Simulation summary

B11 TiAu, Ag(Au) center, substitution level 1/16 | hybrid DFT (HSE06) | DOS within ~0.4 eV of EF: 0.384 states/eV per atom
monoclinic Cs2NH5 (Cm) | PET-MAD-S 1.6 (machine-learned potential) | K0: 9 GPa
(010) orthorhombic TiW2NbO8 surface (Cmm2), 10.3 Å slab | DFT-LDA | workfunction: 4.34 eV
monoclinic Sr4YPt4 (C2/m) | DFT (PBEsol) | average volume per atom: 26.6 Å^3/atom
tetragonal HfIr2In (I4/mmm) | optB88-vdW | DOS within ~0.2 eV of EF: 0.224 states/eV per atom | Fermi-surface average of vF: 8.737 10⁵ m/s
monoclinic ordered Mg1.5Cd0.5SnO4 (C2/m), Nb(Sn) center, substitution level 1/4 | DFT (r2SCAN) (remark: doubtful: differences from other cells or methods may come from unequal k-meshes, smearings or other settings) | largest on-site spin moment: 0.528 Bohr magnetons
(11-20) hexagonal La2PdAgGe2 surface (P-6m2), 4.4 Å slab | DFT (PBEsol) | surface formation energy: 1.22 J m-2
orthorhombic Zn3SSeTe (Imm2) | Stillinger-Weber (force field) | average volume per atom: 23.8 Å^3/atom
Pd2AuBi, (110) film, about 9 Å thick | MS-PBEl (remark: doubtful) | DOS within ~0.2 eV of EF: 0.455 states/eV per atom
orthorhombic HfTi2SiO8 (Cmmm) | DFT (r2SCAN) | cell length a: 6.362 Å | cell length b: 6.480 Å | unit cell dimension c: 5.946 Å | crystallographic density Dx: 5.829 g cm⁻³ | mean NN distance: 1.879 Å | average nearest-neighbor distance around Si (CN = 6): 1.815 Å
Cd3Hg4STe6 (P1), In substituting for Hg (site 2 of 4), 1 in 8 | DFT (PBEsol) | energy of substitution: 0.15 eV
tetragonal Sc4AuZn3 (P4/mmm) | r2SCAN-L | DOS within ~0.4 eV of EF: 0.766 states/eV per atom
monoclinic HfS2Cl2 (C2/m), two-dimensional (2D) nanosheet, 1L nanosheet | MS2 (remark: doubtful: it includes the strain energy of another functional's geometry) | formation energy per atom: -1.46 eV per atom
CeNi2Al3 (P6/mmm), Lu substituting for Ce, 1 in 6 | r2SCAN+rVV10+SOC (remark: doubtful: it includes the strain energy of another functional's geometry) | energy of substitution: -0.12 eV
(110) tetragonal Fe4Pt3Ni surface (P4/mmm), 7.5 Å slab | DFT-LDA | workfunction: 4.91 eV
(11-20) rhombohedral YPt2Al surface (R-3m), 4.3 Å slab | optB88-vdW | workfunction: 4.19 eV
(110) tetragonal Ag3Al5 surface (P4/mmm), 6.1 Å slab | DFT (r2SCAN) | calculated energy gap: 0.00 eV
trigonal Ba2SH2 (P-3m1), As(S) center, substitution level 1/6 | hybrid DFT (HSE06) (remark: doubtful: the run may have ended in a false, metastable or unconverged electronic or spin state) | cell length a: 4.514 Å | unit cell dimension c: 7.385 Å
tetragonal LaIrCoSi2 (I-4m2) | optB86b-vdW | DOS within ~0.4 eV of EF: 0.596 states/eV per atom
UCu2Ge2 (I4/mmm) | DFT (r2SCAN) | DOS within ~0.2 eV of EF: 0.463 states/eV per atom | spin polarisation of the electronic states near the Fermi level: 57.21 % | largest on-site spin moment: 2.502 Bohr magnetons; vs experimental value: ordered moment = 1.6 μB (ThCr2Si2 type, for U)
SrMoNiP2 (I-4m2), neutral Sr vacancy, 25-atom cell, from the pure elements | hybrid DFT (HSE06) (remark: doubtful: it includes the strain energy of another functional's geometry) | energy of formation: 2.85 eV
orthorhombic vanadium(V) oxyfluoride (Cmc21), two-dimensional (2D) nanosheet, 2 ML | HSE06+D3 | calculated smallest direct gap: 5.377 eV
In2Al5P4As3 (R3m), neutral P-on-Al antisite (site 1 of 5), 42-atom cell, from the pure elements | hybrid DFT (HSE06) (remark: doubtful: it includes the strain energy of another functional's geometry) | energy of formation: 3.35 eV
(001) orthorhombic Ta6W5Ru surface (Immm), 13.6 Å slab | hybrid DFT (HSE06) | DOS within ~0.2 eV of EF: 0.564 states/eV per atom
cubic Pd15SiAl16 (Fm-3m) | hybrid DFT (HSE06) | DOS within ~0.4 eV of EF: 0.240 states/eV per atom
(11-20) trigonal LaYZn2In2 surface (P-3m1), 9.3 Å slab | hybrid DFT (HSE06) (remark: doubtful: it includes the strain energy of another functional's geometry) | surface formation energy: 1.14 J m-2
SrPtAs, film with its surfaces parallel to the (11-20) planes, roughly 11 angstroms thick, using the ordered phase's crystallographic axes, outermost strontium atoms replaced by calcium | DFT (PBEsol) | DOS within ~0.2 eV of EF: 0.535 states/eV per atom
monoclinic Sn3Si5C3Ge5 (Pm) | BEEF-vdW | DOS within ~0.4 eV of EF: 0.084 states/eV per atom
orthorhombic AuAl (Pnma), Zn(Al) center, 12.5% Zn doping | hybrid DFT (HSE06) | DOS within ~0.4 eV of EF: 0.198 states/eV per atom
Ta3Mo (Imma), (001) surface, 9.2 Å film | DFT (r2SCAN) | workfunction: 4.92 eV
monoclinic Au4In (C2/m), neutral Kr(i) center, indium-rich, 30 atoms/cell | hybrid DFT (HSE06) (remark: doubtful: it includes the strain energy of another functional's geometry) | energy of formation: 6.74 eV
trigonal HfTaSnSe6 (P3m1), Ta-site vanadium, substitution level 1/4 | PET-OMat-S (machine-learned potential) (remark: doubtful: it includes the strain energy of another functional's geometry) | energy of substitution: 0.13 eV